## amorphous mixed oxide of indium, gallium and zinc in the atomic proportions 1:1:4, O atom (neighbours Zn at 1.93 Å (which has 4 O), Zn at 1.94 Å (4 O), Zn at 1.94 Å (4 O), In at 2.16 Å (6 O)), quenched structure 2, no defects, broadening of 1 eV, energy axis shifted so the ZnO peak matches experiment
LAK with a full core hole on r2SCAN geometries results
remark: such values missed their lab check; a learned potential made the glass
oxygen K-edge photoabsorption onset (defined by σ reaching 0.25 Mb): 532.15 eV
center of mass of the O K-edge XAS spectrum between 528 and 548 eV: 538.96 eV
E_peak (O K-edge XAS, peak 1 of 4): 534.6 eV
O K-edge XAS peak position (peak 2 of 4): 536.6 eV
energy of the 3rd of 4 peaks in the O K-edge XAS spectrum: 538.0 eV
O K-edge XAS peak position (4th of 4 peaks): 541.6 eV

## the gas-phase dissociative electron attachment e⁻ + InMe2(NCO) → InMe2⁻ + NCO
B2GP-PLYP-D3(BJ)//ωB97X-D3(BJ) results
remark: not checked against measurements
thermodynamic threshold (T = 0 K): 3.07 eV

## asymmetric 105° (3 -1 -4)/(-1 -5 4) GB in C54-phase TiSi2, with a the shortest axis and c the longest
PBEsol results
remark: not checked against measurements
EGB: 1.55 J/m2

## the reaction CHCHCHCC* → CCHCHCC* + H* on Mo(111)
harmonic transition-state theory on rev-vdW-DF2 results
remark: this method missed its lab check on barriers
lg(k_fwd/s⁻¹) at 200 °C: 7.7
lg(k_fwd/s⁻¹) at 300 °C: 8.7
lg(k_fwd/s⁻¹) at 400 °C: 9.4
base-10 logarithm of the per-site reverse rate constant in s⁻¹ at 300 °C and unit coverages: 7.2

## LiAg (space group I41/amd), r2SCAN structure
r2SCAN + Boltzmann transport with a constant relaxation time results
remark: this method missed its lab check on Hall coefficients for a constant mean free path; the lattice has imaginary phonons at 295 K in one or more functionals; the mean Hall coefficient's sign depends on the scattering that is assumed
ordinary Hall effect (OHE) coefficient in a weak a-axis magnetic field at 295 K (negative for electrons): 0.157 ×10⁻¹⁰ m³/C
ordinary Hall coefficient R0 in the low-field limit (T = 295 K, H ∥ c, negative for electrons): 0.176 ×10⁻¹⁰ m³/C
directional mean of the ordinary Hall coefficient for ωcτ ≪ 1 at 295 K (RH < 0 for electrons): 0.163 ×10⁻¹⁰ m³/C

## hydroxylated m-HfO2(-111) with terminal and bridging OH coverages of 2.3 and 2.3 nm⁻², C atom (in C6H18HfN3; bonded to 3 H and N; one of 6 alike) of reacted Hf(NMe2)4 (split into C6H18HfN3 (on Hf and O) and C2H7N (with H from the slab, with no bond to the surface)), at a coverage of 0.76/nm²
r2SCAN ΔSCF on r2SCAN+rVV10 geometries results
remark: its lab check passed, but had no case like this; other products may be lower
C 1s binding energy (referenced to the vacuum level of the adsorbate-free surface, calibrated to one measured line): 290.63 eV

## zinc-blende BAs, interstitial Na, charge state +1, free-carrier scattering neglected
r2SCAN + T-matrix and Boltzmann transport results
remark: this method missed its lab check on dopants that give free carriers
lattice thermal conductivity κL (300 K, 1e17 defects/cm³): 1420 W/m·K
lattice component of the thermal conductivity at room temperature with 1 × 10¹⁸ defects per cm³: 1190 W/m·K
kL (300 K, defect conc. 1e19 cm⁻³): 546 W/m·K
κph (T = 300 K, N_def = 1 × 10²⁰ cm⁻³): 174 W/m·K
phononic thermal conductivity at room temperature with 1 × 10²¹ defects per cubic centimetre: 72.2 W/m·K

## hydrolysis of Si(NH2)3–N(CH3)SiH3 (a cluster mimicking SiCN) at the Si–N bond promoted by H3PO4(aq), 3 additional explicit water molecules, 1 M etchant, associative mechanism
ωB97M-V/C-PCM//B3LYP-D4 results
remark: this method missed its lab check
relative Gibbs energy of TS4 (Si-O bond forming, 25 °C, separated reactants = 0): 16.9 kJ mol⁻¹
ΔG of adduct intermediate IM4 with respect to the separate reactants at 25 °C: -8.1 kJ mol⁻¹
Gibbs free energy at 25 °C of adduct intermediate Int5 referenced to the infinitely separated reactants: -85.2 kJ mol⁻¹
relative free energy of TS6 (Si-O scission, 25 °C, isolated reactants = 0): 0.8 kJ mol⁻¹
ΔG(INT6) vs. separated reactants (adduct, 25 °C): -16.7 kJ mol⁻¹
free energy of the seventh intermediate, an adduct, with respect to the isolated reactants at 25 °C: -49.1 kJ mol⁻¹

## densified a-SiO2, one NH3 molecule, passing through a ring of 6 Si and 6 O at one periodic cell's bottleneck, centred 2.05 Å from the nearest atom of the undisturbed structure, closest contact 1.70 Å between H of the gas and O of the glass
r2SCAN+rVV10 results
remark: not checked against measurements; the glass is a bond-switching model; a lower path may be missing
activation energy of permeability (peak of the lowest-barrier path across the glass, gas-phase reference): 1.73 eV
percolation barrier for diffusion through the glass, measured from the deepest site: 2.36 eV
ZPE correction to the permeation barrier: 0.20 eV

## amorphous In-Ga-Zn oxide (In:Ga:Zn = 5:1:6), O atom (neighbours In at 2.09 Å (which has 5 O), In at 2.15 Å (6 O), In at 2.36 Å (5 O), In at 2.41 Å (5 O); 3.05 Å from the defect) at an O vacancy (charge +1; the missing O was bonded to 2 In and 2 Zn; nearest metals In at 2.0 Å, Zn at 2.0 Å, In at 2.5 Å, Zn at 2.7 Å and Zn at 3.1 Å)
LAK on r2SCAN geometries results
remark: a learned potential made the glass; it may ionize in a larger cell; this form is never the stable one in HSE06
s-like net spin within the atom's PAW radius: 0.010 electrons
p-orbital spin population in the atom's PAW sphere: 0.036 electrons

## Mn + Zr system (two neutral atoms in free space), head-on impact, CM-frame energies, lowest electronic state obtained
scalar-relativistic r2SCAN results
remark: not checked against measurements; r2SCAN's free Zr atom has a configuration that isn't the lowest in CCSD(T)
minimum approach distance at an energy of 1 eV: 1.600 Å
minimum approach distance at an energy of 3 eV: 1.514 Å
minimum approach distance at an energy of 10 eV: 1.376 Å
minimum approach distance at an energy of 30 eV: 1.209 Å
minimum approach distance at an energy of 100 eV: 0.993 Å

## first-order saddle point along the gas-phase silylation pathway from TiCl4 + Si2H6 to Ti(SiH3)Cl3 + SiH3Cl, singlet reaction channel
ωB97X-D3(BJ) results
imaginary frequency magnitude: 301 cm-1
d(Ti–Si) of the additional bond between the reactants: 3.10 Å
Mayer bond order of the additional Ti–Si bond between the two reactants: 0.20
Hirshfeld group charge Q of the atoms originating from the first reactant: -0.13 e

## solid Ce(C5HMe4)3 (C5HMe4 has SMILES Cc1c(C)c(C)[cH-]c1C), molecular crystal, space group R-3, 2 formula units per primitive cell
r2SCAN+rVV10//rev-vdW-DF2 results
remark: the same calculation in rev-vdW-DF2 missed its lab check on differences between like compounds
static energy of sublimation ΔE_sub, phonons and molecular vibrations excluded: 160.7 kJ mol⁻¹
solid-to-gas enthalpy change at 298 K: 156.5 kJ mol⁻¹

## tetragonal HfO2 in P42/nmc with La at 6.25% and Si at 3.12% of the cation sites and O vacancies at 1.56% of the O sites for charge neutrality, fully relaxed, single Hf29La2SiO63 SQS
r2SCAN+rVV10 results
remark: the tetragonal cell is distorted, and is tetragonal only on average
volume per cation: 33.60 Å^3

## elementary step NH3* + I* → NH2* + HI* on Al/Rh-terminated RhAl(110)
rev-vdW-DF2 results
remark: this method missed its lab check
activation barrier with respect to the separately adsorbed reactants: 1.78 eV

## Pca2₁ Hf0.5Zr0.5O2 with 18.8% Er on cation sites, compensated by vacancies on 4.69% of O sites, at zero stress, single quasirandom Hf13Zr13Er6O61 supercell without domain walls, tensor axes: 1 long axis, 3 along P (P = 0 in fluorite)
r2SCAN+rVV10 results
remark: the polar phase is strongly distorted; a more distorted form of the stress-free polar phase is lower; functionals disagree widely
electronic (clamped-ion) part of the piezoelectric coefficient e33: 0.44 C/m²
relaxed-ion minus clamped-ion piezoelectric constant e33: -1.05 C/m²

## Si–O bond cleavage in SiF3-OSi(NH2)3 (silicon oxynitride cluster model) by H2O in aqueous solution, in neat water with 3 additional explicit waters, associative route
PBE0-D3(BJ)/SMD//B3LYP-D4 results
remark: this method missed its lab check; a lower path may exist
effective activation Gibbs energy at 25 °C (maximum rise above the lowest preceding minimum, reactants included): 53.6 kJ mol⁻¹
per-bond log10 TST rate (rate in s⁻¹) in water alone at T = 25 °C: 3.4

## aqueous cleavage of the Si-As bond of SiH2(OH)-AsH2 (a cluster model of arsenic-doped silicon) by water, +3 explicit H2O, pure H2O, direct, no adduct
ωB97M-V/C-PCM//B3LYP-D4 results
remark: this method missed its lab check
free energy of the pre-reaction complex with respect to the isolated reactants at 25 °C: 16.3 kJ mol⁻¹
free energy of activation for the first step (Si–O bond formation with Si–As bond scission and H transfer) measured from the separated reactants at 25 °C: 76.5 kJ mol⁻¹
relative Gibbs energy ΔG of the intermediate (bond cleaved, incoming group bound to the central atom, 25 °C, separated reactants as zero): 50.1 kJ mol⁻¹
G_rel of the product complex (25 °C, reference: infinitely separated reactants): -52.4 kJ mol⁻¹

## reaction cyclo[CH(CH2CH3)CH2CH2CH2CH2]* → cyclo[C(CH2CH3)CH2CH2CH2CH2]* + H* on Si-terminated CoSi2(111)
rev-vdW-DF2 results
breaking C-H bond distance at the TS: 1.64 Å
modulus of the imaginary harmonic frequency of the transition structure on a rigid slab: 1108 cm-1
q_ads(TS), net Bader charge: -0.27 e
zero-point energy correction to the forward activation energy: -0.16 eV

## Ni + Rb system (two neutral atoms in free space), lowest-energy electronic solution found, vs. two non-interacting atoms
scalar-relativistic MP2 results
remark: not checked against measurements
pair interaction energy at an interatomic distance of 2.2 Å: -0.207 eV
pair interaction energy at an interatomic distance of 2.4 Å: -0.819 eV

## the gas-phase reaction cyclo[C(CH3)(SiH3)CHCHCHCH] → cyclo[C(CH2)CHCHCHCH] + SiH4
optB88-vdW//PBE0-D3(BJ) results
remark: not checked against measurements
ΔrH(298 K): 99.5 kJ mol⁻¹

## ordered Hf0.5Zr0.5O2 (space group No. 65), substitutional Gd impurity at the Zr site, chemical potentials referenced to the elemental phases
rev-vdW-DF2 with HSE06 band edges results
remark: the guest's 4f shell is frozen; not checked against measurements
ΔHf (EF = E_VBM + Eg/2): 1.19 eV
favored charge state for the Fermi level at the gap center: -1 e

## amorphous In-Ga-Zn oxide (In:Ga:Zn = 1:3:2), O atom (neighbours Ga at 1.97 Å (which has 5 O), Ga at 2.01 Å (4 O), Zn at 2.03 Å (5 O), In at 2.14 Å (6 O); 2.66 Å from the defect) at an O vacancy (charge +1; the missing O was bonded to 1 In and 2 Ga; nearest metals Ga at 1.8 Å, Ga at 1.8 Å, In at 2.5 Å, Ga at 3.0 Å and Zn at 3.2 Å)
LAK on r2SCAN geometries results
remark: a learned potential made the glass; this form is never the stable one in HSE06
s-like net spin within the atom's PAW radius: 0.004 electrons
p-orbital spin population in the atom's PAW sphere: 0.049 electrons

## Si(100)-(2×1), with one NH2 and one H on each dimer, and every NH2 on the same side of the row, reaction Si-H* + aniline → Si-NHPh* + H2, 1.18 nm² cell, gas at 10 Pa
transition-state theory on HSE06-D3(BJ)//r2SCAN+rVV10 results
remark: r2SCAN+rVV10 missed its lab check on sticking probabilities; with estimated vibrations
log10 k_fwd (k_fwd in s⁻¹, adsorbed reactant) at 250 °C: -6.6